Computed values

Within r2SCAN shifted to the HSE06 gap, CuF₃ [#182] is found to have a n⊥c (λ = 589 nm) of 2.15 and an index of refraction for c-polarized light (589 nm) of 2.24.

Within r²SCAN, LiVTeO₆ [#163] is found to have a modulus of the oxygen nuclear quadrupole coupling e²Qq/h of 4.91 MHz and a highest ν_NQR(O) of 1.42 MHz.

Within r²SCAN, SrAg₂ZrF₈ [#47] is found to have a NN Zr–F separation of 2.06 angstrom, a NN Sr–F separation of 2.40 angstrom and a NN Ag–F separation of 2.41 angstrom.

Cs₂(SH)Cl [#129] was studied in HSE06, where its theoretical Eg (direct) equals 5.00 eV and its theoretical Eg (with SOC) equals 4.99 eV.

Cs₃CaMg₂Br₉ [#164] was studied in HSE06, where its theoretical E_gap equals 4.74 eV.

Within r²SCAN, ZrPt₄ [#74] is found to have an average volume per atom of 16.4 Å³ per atom.

Within r²SCAN, MoPt [#51] is found to have an average partial charge on molybdenum by Bader partitioning of 0.84 e and an average partial charge on platinum by Bader partitioning of -0.84 e.

Within r2SCAN+rVV10, Sr₃Pd₂As₃ [#63] is found to have an unscreened Drude plasma energy of 2.24 eV, a lowest bare plasma energy over all polarisations of 1.05 eV, a lowest-energy plasmon of 13.42 eV, a fraction of incident sunlight absorbed by an opaque specimen of 61 %, a VLT (10 nm film) of 33 % and an energy width ΔE of the hyperbolic window of 0.73 eV.

Within r²SCAN, Sc₂SbO₂ [#139] is found to have a formation energy from the elements of -2.81 eV atom⁻¹.

Within r²SCAN, Sc₆BiP₂Te₃ [#12] is found to have a CIELAB lightness of 66, an a* value of -1, a CIELAB b* of 1 and a CIELAB chroma of 2.

Within r²SCAN, Ca₂Ru₂Zn₁₅ [#166] is found to have a Vzz(Ca) of -0.02 ×10²¹ V/m², a Vzz(Ru) of 10.5 ×10²¹ V/m², an EFG asymmetry parameter η at the Ru site of 0.01, a modulus of the ruthenium nuclear quadrupole coupling e²Qq/h of 117 MHz and a highest ν_NQR(Ru) of 35.0 MHz.

Rb₃PbMn₂F₉ [#164] was studied in HSE06, where its magnitude of the largest Mn magnetic moment within atomic spheres equals 4.24 μB.

cubic Laves phase LuAl2 [Fd-3m] was studied in r²SCAN, where its imaginary dielectric function ε2 (interband only) at 0.5 eV equals 57, its imaginary dielectric function ε2 (interband only) at 0.75 eV equals 33, its imaginary dielectric function ε2 (interband only) at 1 eV equals 21, its imaginary dielectric function ε2 (interband only) at 1.25 eV equals 20, its imaginary dielectric function ε2 (interband only) at 1.5 eV equals 34 and its imaginary dielectric function ε2 (interband only) at 2 eV equals 41.

La₅Si₂Te₂ [#64] was studied in r2SCAN+rVV10, where its electronic density of states N(EF) with SO coupling equals 0.51 per eV per atom.

Within r²SCAN, LaTcSi [#129] is found to have a N(EF) of 0.52 per eV per atom.

Within r²SCAN, SrMg₁₁Cu [#12] is found to have an imaginary dielectric function ε2 (interband only) at 3 eV of 4.5 and an imaginary dielectric function ε2 (interband only) at 5 eV of 1.2.

CaMgGa₂ [#123] was studied in r²SCAN, where its ρλ figure of merit along the worst transport axis equals 24.1 ×10⁻¹⁶ Ω m².

Within r²SCAN, LiSrB9O15 [R3c] is found to have a mh* (ab plane) of 19 m₀ and a hole eff. mass (c direction) of 11 m₀.

Within r²SCAN, Sc₄C₂Se [#63] is found to have a formation energy from the elements of -1.03 eV atom⁻¹.

Within r²SCAN, VFe₂Ni₆ [#12] is found to have an avg. Bader vol. (V) of 9.5 Å^3, an avg. Bader vol. (Fe) of 10.7 Å^3 and an avg. Bader vol. (Ni) of 11.4 Å^3.

Sc₃RhInGa₂Ge₂ [#38] was studied in r²SCAN, where its average partial charge on scandium by Bader partitioning equals 1.52 e, its average partial charge on rhodium by Bader partitioning equals -1.42 e, its average partial charge on indium by Bader partitioning equals -0.05 e, its average partial charge on gallium by Bader partitioning equals -0.02 e and its average partial charge on germanium by Bader partitioning equals -1.53 e.

Within r²SCAN, Mo₂Mn₃Si [#166] is found to have a Mo 4d orbital occupancy per atom of 5.4, a barycentre of the filled part of the Mo 4d band referenced to the Fermi energy of -2.47 eV, a Mn 3d orbital occupancy per atom of 5.7, a barycentre of the filled part of the Mn 3d band referenced to the Fermi energy of -2.84 eV, a Si 3p orbital occupancy per atom of 3.1 and a barycentre of the filled part of the Si 3p band referenced to the Fermi energy of -4.46 eV.

Within r2SCAN shifted to the HSE06 gap, AcScPuO₆ [#163] is found to have a theoretical offset of the absorption onset above the band gap of 0.14 eV, a lowest photon energy with direct absorption coefficient α_dir ≥ 10 μm⁻¹ of 3.49 eV, an optical absorption coefficient for vertical transitions at a wavelength of 589 nm of 0.00 per μm and a maximum theoretical PV efficiency for a 0.5-micrometer-thick absorber (direct absorption only) of 4.6 %.

Y₃AlS [#62] was studied in r2SCAN+rVV10, where its Y 4d orbital occupancy per atom equals 2.1, its barycentre of the filled part of the Y 4d band referenced to the Fermi energy equals -1.98 eV, its Al 3p orbital occupancy per atom equals 2.5, its barycentre of the filled part of the Al 3p band referenced to the Fermi energy equals -1.43 eV, its S 3p orbital occupancy per atom equals 4.5 and its barycentre of the filled part of the S 3p band referenced to the Fermi energy equals -5.18 eV.